DFT results

| crystal | case | method | remark | 0 K thermochemical limit for the reaction [eV] |
|---|---|---|---|---|
| the gas-phase dissociative ionization e⁻ + CF3CO → CF3C + O⁺ + 2 e⁻ | parent molecule: trifluoroacetyl radical | B2GP-PLYP-D3(BJ)//ωB97X-D3(BJ) | not checked against measurements | 21.69 |
| gas-phase dissociative ionization e⁻ + SiCpF → SiF + Cp⁺ + 2 e⁻ | - | r2SCAN-D4//ωB97X-D3(BJ) | not checked against measurements | 11.40 |
| dissociation of an isolated Si(GeH₃)F₃ molecule into Si(GeH₃)F₂ and F⁻ upon capture of a free electron | - | r2SCAN-D4//ωB97X-D3(BJ) | not checked against measurements | 3.37 |
| the gas-phase ion-pair formation e⁻ + BH3(AsH3) → BH2(AsH3)⁺ + H⁻ + e⁻ | - | B2GP-PLYP-D3(BJ)//ωB97X-D3(BJ) | not checked against measurements | 9.90 |
| electron-impact ion-pair formation from gas-phase Mo(PF₃)₄ yielding Mo(PF₃)₃⁺ and PF₃⁻ | - | ωB97M-V//ωB97X-D3(BJ) | not checked against measurements | 9.76 |
| gas-phase dissociative ionization e⁻ + Ge(allyl)Cl3 → Ge(allyl)Cl2⁺ + Cl + 2 e⁻ | - | r2SCAN-D4//ωB97X-D3(BJ) | not checked against measurements | 11.45 |
| the gas-phase dissociative electron attachment e⁻ + WOBr → WBr⁻ + O | - | r2SCAN-D4//ωB97X-D3(BJ) | not checked against measurements; a ground state's spin is unsure | 6.30 |
| gas-phase dissociative ionization e⁻ + RhH(chd) → RhH⁺ + chd + 2 e⁻ | chd: 1,3-cyclohexadiene | B2GP-PLYP-D3(BJ)//ωB97X-D3(BJ) | not checked against measurements | 10.95 |
| dissociative ionization of gaseous P(SiH₃) by electron impact yielding P⁺ + SiH₃ + 2 e⁻ | - | B2GP-PLYP-D3(BJ)//ωB97X-D3(BJ) | not checked against measurements | 12.94 |
| process GeH₃Cl(g) + e⁻ → GeH₃(g) + Cl⁺(g) + 2e⁻ | - | ωB97M-V//ωB97X-D3(BJ) | not checked against measurements | 17.08 |
| gas-phase dissociative ionization e⁻ + GaCl3(SMe2) → GaCl2(SMe2) + Cl⁺ + 2 e⁻ | - | PBE0-D3(BJ)//ωB97X-D3(BJ) | not checked against measurements | 17.31 |
| ion-pair production in the gas phase (e + CH₂Br → CH₂⁺ + Br⁻ + e) | - | ωB97M-V//ωB97X-D3(BJ) | not checked against measurements | 10.40 |
| gas-phase ion-pair formation e⁻ + ZnMe(CH2SiMe3) → Zn(CH2SiMe3)⁺ + CH3⁻ + e⁻ | - | B2GP-PLYP-D3(BJ)//ωB97X-D3(BJ) | not checked against measurements | 9.99 |
| gas-phase dissociative ionization e⁻ + GaH2(NMe2) → GaH(NMe2) + H⁺ + 2 e⁻ | - | PBE0-D3(BJ)//ωB97X-D3(BJ) | not checked against measurements | 16.98 |
| the gas-phase dissociative electron attachment e⁻ + RuOBr3 → RuBr3 + O⁻ | - | CCSD(T)//ωB97X-D3(BJ) | not checked against measurements; some of this molecule's thresholds have a large triples correction | 2.96 |
| the gas-phase ion-pair formation e⁻ + AlH(iBu) → AlH⁻ + iBu⁺ (rearranged) + e⁻ | - | PBE0-D3(BJ)//ωB97X-D3(BJ) | not checked against measurements | 8.01 |
| the gas-phase dissociative ionization e⁻ + CH2=NH → CH2⁺ + NH + 2 e⁻ | parent molecule: methanimine | ωB97M-V//ωB97X-D3(BJ) | - | 17.02 |
| dissociation of an isolated BCl₂Br molecule into BClBr and Cl⁻ upon capture of a free electron | - | r2SCAN-D4//ωB97X-D3(BJ) | not checked against measurements | 1.34 |
| ion-pair process e⁻ + RhBr(CO) → [RhBr]⁻ + [CO]⁺ + e⁻ (gas phase) | - | ωB97M-V//ωB97X-D3(BJ) | not checked against measurements | 14.26 |
| gas-phase EI fragmentation GaF₂Br + e⁻ → [GaF₂]⁺ + Br + 2e⁻ | - | PBE0-D3(BJ)//ωB97X-D3(BJ) | not checked against measurements | 12.82 |
| I-loss channel forming InH⁻ in DEA to gaseous InHI | - | B2GP-PLYP-D3(BJ)//ωB97X-D3(BJ) | not checked against measurements | 1.41 |
| gas-phase dissociative electron attachment e⁻ + TeCl(OiPr) → Te(OiPr)⁻ + Cl | - | ωB97M-V//ωB97X-D3(BJ) | not checked against measurements | 0.85 |
| dissociation of an isolated TaFCl₂ molecule into TaFCl and Cl⁻ upon capture of a free electron | - | ωB97M-V//ωB97X-D3(BJ) | not checked against measurements; a ground state's spin is unsure; spin-contaminated | 1.44 |
| the gas-phase ion-pair formation e⁻ + CrOBr3 → CrBr3⁺ + O⁻ + e⁻ | - | ωB97M-V//ωB97X-D3(BJ) | not checked against measurements; unsure, as CCSD(T) disagrees; a ground state's spin is unsure; spin-contaminated | 12.16 |